Computed values

| compound | space group | system | functional | result |
|---|---|---|---|---|
| Ir4ThBaGe4 | No. 123 | - | r²SCAN | volume 19.6 Å³/atom |
| delafossite RhCuO2 | No. 166 | gap: HSE06, wavelength: 193, period: 100, width: 30, height: 150 | Meep, on r2SCAN with the gap of HSE06 | wire-grid extinction ratio at 193 nm 12.7 dB; wire-grid transmittance at 193 nm 24 % |
| Ti2Nb2W2Zn | I4/mmm | spin-orbit: if heavy | Eliashberg theory (on r2SCAN's linear response, with PBEsol's spin-orbit correction) | superconducting temperature by isotropic Eliashberg theory 1.6 K; superconducting temperature by anisotropic Eliashberg theory in r2SCAN, with any correction for spin-orbit coupling 2.0 K; electron-phonon coupling λ 0.54; logarithmic mean energy of the phonons that couple in r2SCAN, with any correction for spin-orbit coupling 16.5 meV; Sommerfeld coefficient γ in r2SCAN, with any correction for spin-orbit coupling 21.29 mJ/(mol K²); London penetration depth without defects in r2SCAN, with any correction for spin-orbit coupling 57 nm |
| SrSnV2MoO11 | Cc | - | r²SCAN | density 4.13 g/cm³; cohesive energy 5.64 eV/atom |
| Ti4CoN3 | No. 194 | wavelength: 555, thickness: 200 | r²SCAN | least plasma energy over polarisations 1.88 eV; ratio of the second-greatest to the greatest of the three principal plasma energies 0.97; reflectance at 555 nm 53 %; plasmonic quality −ε1/ε2 at 555 nm 0.21; lightness L* 78; redness a* 2 |
| MgNaCl3 | No. 62 | temperature: 300 | r²SCAN | lattice thermal conductivity in its best direction at 300 K by the Boltzmann equation in r2SCAN 1.37 W/(m K); mean lattice thermal conductivity with one isotope of each element at 300 K by the Boltzmann equation in r2SCAN 1.31 W/(m K); share of the heat-carrying phonons' scattering that is by four-phonon collisions at 300 K by the Boltzmann equation in r2SCAN 19.0 %; free path beyond which half of the heat is carried at 300 K by the Boltzmann equation in r2SCAN 7.6 nm; lattice thermal conductivity along a at 300 K by the Boltzmann equation in r2SCAN 1.32 W/(m K); lattice thermal conductivity along b at 300 K by the Boltzmann equation in r2SCAN 1.37 W/(m K) |
| Cu3Y3O8(10-2) | No. 4 | - | r²SCAN | surface energy 0.86 J/m2 |
| ordered Ga0.5Al0.5SiAs | No. 186 | - | r2SCAN+rVV10, without spin-orbit coupling, averaged at 300 K, over all directions | mean hole mass 0.60 mₑ |